Calculated properties

HSE06 hybrid DFT run on hexagonal boron nitride, C_B–Mg_B complex, at the measured lattice, charge -1, spin 1/2, about C1 symmetry, nucleus: B with 3 N at 1.40 to 1.49 Å, 2.46 Å from the atom with the most spin (remark: this charge is never the stable one) finished: ¹¹B quadrupolar coupling constant CQ = 2.93 MHz, asymmetry parameter of the electric-field-gradient (EFG) tensor = 0.34, Voronoi spin population of the atom = 0.113 electrons, s-orbital spin population in the atom's PAW sphere = 0.004 electrons, PAW-sphere p spin population of the atom = 0.060 electrons